Computed values

[harmonic transition-state theory on RPBE//rev-vdW-DF2] the reaction cyclo[CH(O)CHCHCHCH]* + O* → cyclo[CCH(O)CHCHCH]* + OH* on Ru(10-15): 200 °C forward rate constant per site at unit coverages, log10(k/s⁻¹) = -7.7, 300 °C forward rate constant per site at unit coverages, log10(k/s⁻¹) = -4.0, 400 °C forward rate constant per site at unit coverages, log10(k/s⁻¹) = -1.4, 300 °C reverse rate constant per site at unit coverages, log10(k/s⁻¹) = 2.1
[harmonic transition-state theory on r²SCAN+rVV10//rev-vdW-DF2] dissociation of adsorbed CCCH(O)O into adsorbed CCCHO and O on Mo(321) (remark: the same calculation in rev-vdW-DF2 missed its lab check on barriers): log10(k_f/s⁻¹) at 200 °C = 12.2, log10(k_f/s⁻¹) at 300 °C = 12.4, log10(k_f/s⁻¹) at 400 °C = 12.5, 300 °C reverse rate constant per site at unit coverages, log10(k/s⁻¹) = -1.0
[harmonic transition-state theory on RPBE//rev-vdW-DF2] surface reaction RhF_ad → Rh_ad + F_ad on N/Rh(111) (N precoverage 6.0 atoms nm⁻²), in-plane cell area 1.01 nm² (remark: the layer has a lower arrangement that the search missed): log10(k_f/s⁻¹) at 200 °C = 1.7, log10(k_f/s⁻¹) at 300 °C = 3.6, log10(k_f/s⁻¹) at 400 °C = 4.9, 300 °C reverse rate constant per site at unit coverages, log10(k/s⁻¹) = 8.7